compound & symmetry & theory & energy of formation [eV/atom] \\
\hline
Ti2SnSiO8 & I-4m2, No. 119 & DFT-PBEsol & -2.45 \\
Y2ScInF12 (yttrium scandium indium fluoride) & I-42m, No. 121 & SevenNet-l3i5+D3(BJ) (machine-learned potential) & -3.69 \\
HfNbS4 (hafnium niobium sulfide) & P2/m, No. 10 & PBE+D3(BJ) & -1.38 \\
InGaMgO4 & R3m & DFT-PBE & -2.01 \\